Simulation summary

SrMg [Cmcm] by DFT (r2SCAN) => ⟨q$_{Bader}$⟩(Sr) 1.15 e, ⟨q$_{Bader}$⟩(Mg) -1.15 e
AlCrW$_2$O$_8$ [P2/c] by r2SCAN+U => ⟨q$_{Bader}$⟩(Al) 2.60 e, ⟨q$_{Bader}$⟩(Cr) 1.92 e, ⟨q$_{Bader}$⟩(W) 2.90 e, ⟨q$_{Bader}$⟩(O) -1.29 e
RaPdTeO6 [P312] by DFT (r2SCAN) => ⟨q$_{Bader}$⟩(Ra) 1.75 e, ⟨q$_{Bader}$⟩(Pd) 1.51 e, ⟨q$_{Bader}$⟩(Te) 3.36 e, ⟨q$_{Bader}$⟩(O) -1.10 e
Ca$_2$RhPd$_3$Sn$_4$ [P$\bar{4}$m2] by DFT (r2SCAN) => ⟨q$_{Bader}$⟩(Ca) 1.45 e, ⟨q$_{Bader}$⟩(Rh) -0.77 e, ⟨q$_{Bader}$⟩(Pd) -0.94 e, ⟨q$_{Bader}$⟩(Sn) 0.17 e
RaFe$_2$(PO$_4$)$_2$ [P$\bar{1}$] by r2SCAN+U => ⟨q$_{Bader}$⟩(Ra) 1.74 e, ⟨q$_{Bader}$⟩(Fe) 1.51 e, ⟨q$_{Bader}$⟩(P) 3.85 e, ⟨q$_{Bader}$⟩(O) -1.56 e
Ag$_4$BiSb [F$\bar{4}$3m] by DFT (r2SCAN) => ⟨q$_{Bader}$⟩(Ag) -0.07 e, ⟨q$_{Bader}$⟩(Bi) 0.29 e, ⟨q$_{Bader}$⟩(Sb) 0.00 e
Sc$_2$PdGa$_9$ [P4/mmm] by DFT (r2SCAN) => ⟨q$_{Bader}$⟩(Sc) 1.42 e, ⟨q$_{Bader}$⟩(Pd) -0.59 e, ⟨q$_{Bader}$⟩(Ga) -0.25 e
Sc2Zr3Zn2 [R3m] by DFT (r2SCAN) => ⟨q$_{Bader}$⟩(Sc) 1.39 e, ⟨q$_{Bader}$⟩(Zr) 0.02 e, ⟨q$_{Bader}$⟩(Zn) -1.41 e
Ca$_2$OsO$_6$ [P4$_2$/mnm] by DFT (r2SCAN) => ⟨q$_{Bader}$⟩(Ca) 1.63 e, ⟨q$_{Bader}$⟩(Os) 3.03 e, ⟨q$_{Bader}$⟩(O) -1.05 e
La3SbS6 [Cmc21] by r2SCAN+rVV10 => ⟨q$_{Bader}$⟩(La) 1.94 e, ⟨q$_{Bader}$⟩(Sb) 1.24 e, ⟨q$_{Bader}$⟩(S) -1.18 e
Ce$_3$Rh$_4$Si$_4$ [Immm] by DFT (r2SCAN) => ⟨q$_{Bader}$⟩(Ce) 1.56 e, ⟨q$_{Bader}$⟩(Rh) -1.13 e, ⟨q$_{Bader}$⟩(Si) -0.04 e
BaAuGa3 [Cmcm] by DFT (r2SCAN) => ⟨q$_{Bader}$⟩(Ba) 1.26 e, ⟨q$_{Bader}$⟩(Au) -1.05 e, ⟨q$_{Bader}$⟩(Ga) -0.07 e
ScZrAg [C2/m] by DFT (r2SCAN) => ⟨q$_{Bader}$⟩(Sc) 1.36 e, ⟨q$_{Bader}$⟩(Zr) -0.23 e, ⟨q$_{Bader}$⟩(Ag) -1.13 e
Na$_3$Ba$_2$PaS$_6$ [C2/m] by r2SCAN+rVV10 => ⟨q$_{Bader}$⟩(Na) 0.87 e, ⟨q$_{Bader}$⟩(Ba) 1.46 e, ⟨q$_{Bader}$⟩(Pa) 2.36 e, ⟨q$_{Bader}$⟩(S) -1.31 e
Zr$_6$IrGe$_2$ [P$\bar{6}$2m] by DFT (r2SCAN) => ⟨q$_{Bader}$⟩(Zr) 1.10 e, ⟨q$_{Bader}$⟩(Ir) -2.71 e, ⟨q$_{Bader}$⟩(Ge) -1.94 e
ordered Ba$_{1.5}$Ca$_{0.5}$Sn [Ibam] by DFT (r2SCAN) => ⟨q$_{Bader}$⟩(Ba) 1.13 e, ⟨q$_{Bader}$⟩(Ca) 1.29 e, ⟨q$_{Bader}$⟩(Sn) -2.34 e